- zinc-blende GaAs (F-43m), O on As's site next to Se on As's site, charge +1, spin 1/2, about Cs symmetry, nucleus: As with 4 Ga at 2.43 to 2.46 Å, 6.32 Å from the atom with the most spin: r2SCAN on HSE06 geometries (remark: this charge is never the stable one; rough, as it's sensitive to the k-mesh) arsenic-75 quadrupolar coupling constant C$_{Q}$ 18.7 MHz